Within r²SCAN, CsAuBrCl2 (space group I4/mmm) is found to have a magnetic moment per atom of 0.00 Bohr magnetons per atom.